Calculated properties

rhombohedral ScTiP2 (space group R-3m, no. 166), pressurized to 15 GPa / HSE06 / calculated electronic band gap: 0.00 eV
Ni2PtAg3Bi6 (space group R-3) / AM05 / calculated electronic band gap: 0.00 eV
trigonal SrYPt2Zn2 (space group P-3m1, no. 164) / PBEsol / K_0: 75 GPa
rhombohedral Pb4SnSe3Te2 (space group R3m, no. 160) / r²SCAN / formation enthalpy: -0.55 eV atom⁻¹
monoclinic La2TlO4F (space group C2/m, no. 12) / r²SCAN / K_0: 120 GPa
monoclinic Sc3Al3N2O6 (space group C2/m, no. 12) / EV93 / ε_∞ (isotropic average): 4.497 / zero-frequency electronic refractive index (directional average): 2.121
rhombohedral HfNiSi4 (space group R-3m, no. 166) / r²SCAN / room-temperature resistivity: 33.6 micro-ohm cm
trigonal Mg6Se5O (space group P31m, no. 157) / r²SCAN / formation enthalpy: -1.65 eV atom⁻¹
hexagonal CsScTe2 (space group P6_3/mmc, no. 194) / HSEsol / Debye temperature from elastic constants: 197.7 K
InGa5As3Sb3 (space group P3m1), +0.8% biaxial strain in the (0001) plane / PET-MAD-S 1.6 (machine-learned potential) / E(ε) − E(0): 1.295 meV atom⁻¹ / average in-plane stress (σ_xx + σ_yy)/2 (tensile > 0): 0.956 GPa
cubic MgLaScIn (space group F-43m, no. 216) / AM05 / softest optical mode frequency at q = 0 (negative if unstable): 123.8 cm^-1
monoclinic Ca2AlGaNb2O10 (space group C2, no. 5) / r²SCAN / conduction-band effective mass: 1.06 m₀